Computed values

a-TiO₂ slab with 4.1 surface OH per nm², reaction O-[C3H9Si]* + MoO2Cl2 → O-MoOCl2(O[C3H9Si])* at a full inhibitor layer of (dimethylamino)trimethylsilane (bound by SiMe3(NMe2) + H* → SiC3H9* + C2H7N; 3.4 per nm²), 1.46 nm² cell, gas at 10 Pa | transition-state theory on ωB97M-V//r2SCAN+rVV10 (remark: not checked against measurements; one patch of a glass that a learned potential made; with estimated vibrations) | Arrhenius Ea of the reaction from the adsorbed state at 400 °C 1.28 eV | log10(k/s⁻¹) from the adsorbed state at 400 °C 2.1 | log10 of the reverse rate constant in s⁻¹ at 400 °C 2.8 | log10 of the forward rate per site in s⁻¹ at 400 °C, ignoring the reverse reaction -7.6
atomic H adsorbed on Si(111), with one H on each top Si atom, coverage 0.87 per nm² | r2SCAN+rVV10 (remark: not checked against measurements; at best metastable, as a reacted form is lower in r2SCAN+rVV10; a bond of the surface opens) | E_ads (negative for stable adsorption) -0.81 eV | adsorption energy referenced to half a gas-phase H₂ molecule 1.53 eV
InGaZnO₄ in a low-density amorphous state at 5.24 g/cm³, O atom (bonded to 2 In and 1 Zn; 3.95 Å from the defect) at an O vacancy holding two H (charge +2; as one H on metal and a hydroxyl; the missing O was bonded to 2 Ga and 1 Zn; nearest metals Ga at 1.7 Å, Ga at 1.9 Å, In at 4.0 Å, Ga at 4.0 Å and Zn at 4.2 Å) | HSE06 on r2SCAN geometries (remark: such values missed their lab check; a learned potential made the glass) | NQCC C_Q for ¹⁷O 5.67 MHz
loss of one H atom from adsorbed SiHI₂ to the surface, forming SiI₂* and H*, on Si-terminated NbSi₂(10-12) | rev-vdW-DF2 (remark: not checked against measurements; the surface itself rearranges) | reaction energy with each species adsorbed separately -0.33 eV
NH₂/H-terminated AlN(10-10) (one NH₂ on each surface Al, one H on each surface N), band of the bend of NH bonded to three Al (the highest in wavenumber of 3 such; one mode per cell) at the reacting site after the step N-H* + HfCl4 → N-HfCl3* + HCl, 0.9 nm² cell | r2SCAN+rVV10 (remark: noisy force constants; the product may have lower forms) | harmonic normal-mode frequency 1103 cm⁻¹ | harmonic frequency with H replaced by D 824 cm⁻¹
native copper oxide modeled as Cu₂O(100) with 5.6 bridging OH nm⁻², tricarbonyl(trimethylenemethane)ruthenium adsorbed on a full inhibitor layer of ethanol (bound by EtOH + OH* → C2H5O* + H2O; 5.6 per nm²), less one molecule per cell,, 1.43 nm² cell | r2SCAN+rVV10 (remark: not checked against measurements) | molecular ΔE_ads (negative for binding) -0.64 eV
Mo(cyclo[CCHCHCHCHCH])(C6H6) adsorbed on Mo(110) precovered with 11.4 O per nm², 1.75 nm² cell | r2SCAN+rVV10//rev-vdW-DF2 (remark: the same calculation in rev-vdW-DF2 missed its lab check on clean surfaces; the layer rearranges into a higher form than its reference, and a lower one may exist; the layer has a lower arrangement that the search missed; it binds differently on the clean surface) | change in E_ads with respect to the pristine surface (positive = less strongly bound) 2.09 eV
hexagonal La2O3 (space group P-3m1), Y on La's site, net spin 0 μB at charge 0 and 1 μB at charge -1 | HSE06 | configuration-coordinate difference ΔQ between the q = 0 and q = -1 equilibrium geometries 3.48 amu^½ Å | max. atomic displacement, 0/-1 0.20 angstrom
Nb5Ge3B (space group P63/mcm), r2SCAN structure | LAK | average Fermi velocity 4.19 ×10⁵ m/s
SiBrCl₃ on the Si/Ti-terminated C54 TiSi₂(131) surface (a < b < c setting) | rev-vdW-DF2 (remark: this method missed its lab check) | adsorption energy (negative values indicate binding) -0.93 eV | E_form using HCl, SiH₄, HBr and H₂ gases as references -4.04 eV
the gas-phase silylation Mo(N(CH3)2)4 + SiH4 → Mo(N(CH3)2)3(SiH3) + HN(CH3)2 | PBE0-D3(BJ)//ωB97X-D3(BJ) (ωB97X-V for some structures) (remark: not checked against measurements) | enthalpy of the singlet transition state relative to the separated reactants at 298 K 99.3 kJ/mol
gaseous Mo(iPrCp)2H, name: hydridobis(isopropylcyclopentadienyl)molybdenum | binary-encounter-Bethe (BEB) theory on Hartree-Fock orbitals with an ωB97M-V threshold (remark: not checked against measurements; Hartree-Fock's electronic state may differ from DFT's) | maximum total EI cross section 43.1 Å² | electron energy at the ionization cross section maximum 73 eV
monoclinic HfO2 (space group P21/c), Ti on Hf's site next to interstitial O, in its lowest form at each charge | HSE06 (remark: the supercell may bias an open shell's anisotropy; not checked against measurements) | variation in defect formation energy with Fermi level at the top of the valence band, charge state +1, isotropic volume change of -1.5% 39 meV | variation in defect formation energy with Fermi level at the top of the valence band, charge state +1, isotropic volume change of +1.5% -35 meV | formation enthalpy change of the defect in charge state +1 with -2% equibiaxial strain in the (001) plane, Fermi energy at the valence-band edge -190 meV | formation enthalpy change of the defect in charge state +1 with +2% equibiaxial strain in the (001) plane, Fermi energy at the valence-band edge 92 meV | ΔE^f (q = +1, EF = Ev, σ ∥ [100], ε = -1%) -5 meV | ΔE^f (q = +1, EF = Ev, σ ∥ [100], ε = +1%) 12 meV
calcium difluoride (CaF₂) (space group No. 225), (311) cleavage, fluorite-type structure, a corrugated cut whose sides interlock by 0.82 Å, with F outermost on both sides | r2SCAN (remark: not checked against measurements) | relaxed work of separation W_sep in the 1×1 surface cell (both surfaces combined) 1.679 J/m2
the reaction CH2CHCHCHO* → CH2CHCHCO* + H* on Rh(211) | harmonic transition-state theory on optB88-vdW//rev-vdW-DF2 (remark: the same calculation in rev-vdW-DF2 missed its lab check on barriers) | 200 °C forward rate constant, log10(k/s⁻¹) 4.7 | 300 °C forward rate constant, log10(k/s⁻¹) 6.1 | 400 °C forward rate constant, log10(k/s⁻¹) 7.1 | log10 of the reverse rate constant in s⁻¹ at 300 °C, per site at unit coverages 7.0
the gas-phase reaction La(NHtBu)3 → La(NH2)(NHtBu)2 + Me2C=CH2 | ωB97M(2)//PBE0-D3(BJ) (remark: not checked against measurements) | heat of reaction at 298 K (ΔH, negative if exothermic) 70.7 kJ/mol
P_Al substitutional defect at the Σ3 (112)[1-10] symmetric tilt GB in Al₃Sc (L1_2), one solute atom per 1.64 nm² | PBEsol (remark: not checked against measurements; the cut leaves faces that lie above the crystal's plain ones) | Rice-Wang embrittlement energy per solute atom, signed negative for embrittlers and positive for cohesion enhancers, solute at its lowest-energy site on either fracture surface -0.35 eV
amorphous SiO2 with 4.1 OH per nm², C atom (in C7H20NSi, which has no bond to the surface; bonded to 3 H and Si; one of 3 alike) of reacted SiMe3(NEt2) (turned into C7H20NSi (with H from the slab, with no bond to the surface)), coverage 0.69 per nm² | HSE06 ΔSCF on r2SCAN+rVV10 geometries (remark: not checked against measurements; one small patch, and a learned potential made the glass; the surface is metastable, as it has a lower form; other products may be lower) | core-level C 1s binding-energy shift (relative to C bonded to 3 H and Si in gaseous SiMe3(NEt2)) 0.55 eV
amorphous In₂O₃ (a-In₂O₃), O atom (bonded to 4 In at 2.05 to 2.30 Å), defect-free, quenched sample 1 | r2SCAN with semicore states (remark: such values missed their lab check; a learned potential made the glass) | NQCC C_Q for ¹⁷O 2.18 MHz
one Mo atom on free-standing pristine monolayer 1H-WSe2, at 4% biaxial tension | rev-vdW-DF2 on r2SCAN+rVV10 geometries (remark: not checked against measurements; may not be converged; a trap on the path costs more to leave; assumes that the spin changes freely; this method shows no barrier at that structure) | barrier to cross the sheet from its landing position -0.15 eV
gaseous MoF(OH)⁻, sextet, anion of: fluoro(hydroxo)molybdenum | PBE0-D3(BJ)//ωB97X-D3(BJ) (remark: a ground state's spin is unsure) | electronic energy of the quartet relative to the sextet 0.20 eV
atomically smooth, adsorbate-free Pd-terminated Pd₂Si(10-10) with the Fe₂P structure, cut with its top layer 0.34 Å above the next (Si) layer, primitive surface cell | r2SCAN | Δd12 -24.0 %
hydroxylated m-ZrO₂(-111) slab with 4.5 bridge-bonded OH per nm² of surface, surface O atom (bonded to H and Zr, and to Si of the adsorbate; donating an H bond to Cl; 0.4 Å above the adsorbate-free surface's top heavy atom) beside reacted Si(nPr)Cl3 (split into C3H7Cl2Si (on O and Zr) and Cl (on Zr)), coverage 0.75 per nm² | r2SCAN on r2SCAN+rVV10 geometries (remark: other products may be lower) | Q_Bader of O (ground state) -1.47 e | Bader charge of O with the core hole (hole charge included) -0.90 e
a-Al₂O₃ slab with 7.2 surface OH per nm², inhibitor layer of hexanethiol (bound by HexSH + OH* → C6H13S* + H2O), 1.11 nm² cell | ωB97M-V//r2SCAN+rVV10 (remark: r2SCAN+rVV10 missed its lab check on layers' densities and losses; one patch of a glass that a learned potential made; the slab has a lower form) | ΔE_rxn per added molecule, 0 → 0.9 nm⁻² -0.23 eV | ΔE_rxn per added molecule, 0.9 → 1.8 nm⁻² -0.12 eV | ΔE_rxn per added molecule, 1.8 → 2.7 nm⁻² -0.16 eV | ΔE_rxn per added molecule, 2.7 → 3.6 nm⁻² 0.05 eV | ΔE_rxn per added molecule, 3.6 → 4.5 nm⁻² -0.28 eV | ΔE_rxn per added molecule, 4.5 → 5.4 nm⁻² 0.70 eV
atomic chlorine incorporated interstitially just below the Al-terminated (100) facet of RuAl, 1.4 Cl atoms/nm², most stable site 2.15 to 4.3 Å deep | rev-vdW-DF2 | largest host-lattice atomic displacement u_max 0.75 angstrom | host-lattice distortion energy E_dist 3.78 eV
gas-phase dissociative electron attachment e⁻ + SiMe3Cl → SiMe2Cl⁻ + CH3 | r2SCAN-D4//ωB97X-D3(BJ) (remark: not checked against measurements) | thermodynamic threshold energy at 0 K 2.33 eV
clean Ir(111) single-crystal surface, ordered monolayer of the thiol C12H26S (R-SH → RS* + ½ H2, R = dodecyl) | rev-vdW-DF2 (remark: not checked against measurements; a thicker slab probably binds a little more strongly; a small difference, which magnifies errors) | differential reaction energy per molecule from 3.93 to 4.49 molecules/nm² (negative = favorable) -2.5 eV | differential reaction energy per molecule from 4.49 to 5.24 molecules/nm² (negative = favorable) -1.4 eV
gas-phase DEA reaction GaHI₂ + e⁻ → GaHI + I⁻ | CCSD(T)//ωB97X-D3(BJ) (remark: not checked against measurements) | thermodynamic threshold energy at 0 K 0.07 eV
the first transition state in the aqueous oxidation of the Si-H bond of Si(SiH3)(PH2)(OH)-H (a cluster model of silicon with phosphorus) by peracetic acid, 3 further explicit waters, etchant at 1 mol/L, multistep oxidation; at this point: Si-O forms and 2 H transfers | ωB97M-V/SMD//B3LYP-D4 | WBI(Si–H_leaving) 0.85 | intrinsic atomic orbital partial charge on the central silicon atom 0.89 e | q_IAO(leaving H) -0.18 e | WBI of the forming Si–O bond 0.26
amorphous Ga₂O₃ (a-Ga₂O₃), Ga atom (neighbours O at 1.88, 1.91, 1.94, 1.95 and 2.06 Å; nearest metal Ga at 2.71 Å), defect-free, quenched sample 4 | r2SCAN (remark: not checked against measurements; a learned potential made the glass) | initial-state Ga 1s core-level binding energy shift relative to the Ga average in the defect-free film 0.11 eV
C on Si's site with added H near the interface of SiO2 on the polar faces of 4H-SiC, 0.8 Å into the 4H-SiC from interface 1, the Si face, (0001), of 4H-SiC against SiO2 | r2SCAN (remark: one site in one model; not checked against measurements) | binding energy (positive if bound) relative to interstitial H 7.0 Å into the 4H-SiC (Fermi level at the CBM of 4H-SiC) 2.61 eV
vanadium trialuminide (Al₃V) (space group No. 139), vanadium-on-Al antisite defect, site of multiplicity 2 and symmetry 4/mmm, D022 structure | r2SCAN + dilute-defect thermodynamics (remark: not checked against measurements; uses lower magnetic states in which it wasn't relaxed) | effective formation energy at 300 °C in the stoichiometric crystal 1.36 eV | effective defect formation energy E_f,eff from the local Arrhenius slope of concentration at 300 °C, off-stoichiometric with 0.2 at.% excess Al 3.18 eV | effective defect formation energy E_f,eff from the local Arrhenius slope of concentration at 300 °C, off-stoichiometric with 0.2 at.% excess V 0.00 eV